Compound & Symmetry & Case & Theory & Remark & Result \\
\hline
sapphire (Al2O3) & - & C on the O site neighboring a vacant O site, charge +2, atom: C with 1 O at 1.75 Å and 3 Al at 1.96 to 2.13 Å, part of the defect & r2SCAN & - & Bader charge of C (ground state) -1.71 e \\
short-circuited V(001)/BaTiO3(001)/V(001) capacitor with a tetragonal P4mm film & - & 17 cation planes thick, ending in BaO, bcc V strained to fit the film, abrupt single-domain model, polarity named as it started & RPBE on r2SCAN+rVV10 geometries & the same calculation in HSE06 missed its lab check; the electrode is strained by up to 5.9%; the film lost most of its polarization as it relaxed; carriers spilled into the film in r2SCAN+rVV10, so barriers and fields reflect a pinned band edge, not the interface; rough, as the potential in the film isn't linear & electron barrier (interface that the polarization points away from) -0.44 eV; electron barrier (interface that the polarization points toward) -0.46 eV; hole barrier (interface that the polarization points away from) 2.28 eV; hole barrier (interface that the polarization points toward) 2.30 eV \\
gaseous BiF⁻ & - & doublet, anion of: bismuth monofluoride & ωB97X-D3(BJ) & - & Hirshfeld charge on the Bi atom -0.58 e; Hirshfeld charge on the F atom -0.42 e; Hirshfeld spin population on the Bi atom 0.96; Hirshfeld spin population on the F atom 0.04 \\
In1 La1 Ni2 & #51 & r2SCAN-relaxed structure, b < a < c & LAK + Boltzmann transport with a constant mean free path & the same calculation in r2SCAN missed its lab check & apparent carrier density from the size of the mean Hall coefficient at 295 K 25.5 ×10²² cm⁻³; Hall mobility at 295 K per nm of mean free path 0.141 cm²/(V s) \\
gaseous S2Cl2 & - & name: disulfur dichloride & B2GP-PLYP-D3(BJ)//ωB97X-D3(BJ) & not checked against measurements & vertical electron affinity 0.49 eV; anion vertical detachment energy 3.53 eV \\
Hf–O bond cleavage in Hf(OH)2F-OHf(OH)3 (a cluster model of HfO2) by OH⁻ in aqueous solution & - & 3 more waters included explicitly, 1 mol dm⁻³ etchant, proceeds by hydrolysis & B3LYP-D4/C-PCM & this method missed its lab check; the metal has fewer neighbors than in many solids, so may react far more easily than its film; the metal may hold too few waters; ωB97M-V's barriers on metals are below measured ones; forms with a further bridge, which can be much lower, were left out & Gibbs energy rise at 25 °C (between the two points that set ωB97M-V's barrier) 47.8 kJ/mol \\
O2 Si1 & #152 & α-quartz phase, (11-20) biaxial tension with equal in-plane strains, zero out-of-plane normal stress & r2SCAN & - & volume change (at 0.8% biaxial strain) 1.4 %; volume change (at 2% biaxial strain) 3.7 %; volume change (at 4% biaxial strain) 8.0 %; volume change (at 4.5% biaxial strain) 9.2 %; volume change (at 5% biaxial strain) 10.4 %; volume change (at 6% biaxial strain) 11.8 % \\
RP-type layered perovskite Sr3Ti2O7 & - & film orientation: (001), biaxial strain: -1%, SG: I4/mmm & PBEsol & not checked against measurements & strain energy relative to the stress-free cell 30.8 meV per formula unit; mean in-plane stress (positive if tensile) -3.3 GPa \\
reaction Sb(CF3)Cl2(g) + e⁻ → SbCl2(g) + CF3⁻(g) & - & - & PBE0-D3(BJ)//ωB97X-D3(BJ) & not checked against measurements & thermochemical threshold energy at 0 K 0.64 eV \\
surface-hydroxylated m-ZrO2(-111) (4.5 OH_br/nm²) & - & O atom (in HO2; bonded to O, and to 2 Zr of the surface; accepting an H bond from O) of reacted H2O2 (split into HO2 (on Zr) and H (on O)), 0.75 nm⁻² coverage & HSE06 ΔSCF on r2SCAN+rVV10 geometries & its lab check passed, but had no case like this; other products may be lower; less sure, as electrons probably drifted into a level that the hole pulls down & core-level O 1s binding energy (from the vacuum level of the adsorbate-free surface, calibrated to one measured line) 537.02 eV; core-level O 1s binding-energy shift (relative to the substrate's own line) 2.38 eV \\
silicon-doped GaAs (F-43m) with a dopant concentration of 6.9×10²⁰ atoms/cm³ (3.12% of the arsenic replaced) & - & neutral dopants in a periodic supercell, undoped r2SCAN lattice parameters, without SOC & LAK on r2SCAN geometries & not checked against measurements & Fermi level below the valence band edge (undoped host with as many holes in rigid bands) 0.222 eV; density of states at the Fermi level (undoped host with as many holes in rigid bands) 4.9e+21 per eV per cm³ \\
Si & - & Al at a substitutional site neighboring interstitial Fe, charge 0, spin 3/2, about Cs symmetry, nucleus: Si with 4 Si at 2.36 to 2.42 Å and 1 Fe at 2.72 Å, 2.72 Å from the atom with the most spin, mean of 2 alike & HSE06 & - & net spin on the atom (in its Voronoi cell) 0.009 electrons; net s spin on the atom (in its PAW sphere) 0.002 electrons; net p spin on the atom (in its PAW sphere) 0.005 electrons \\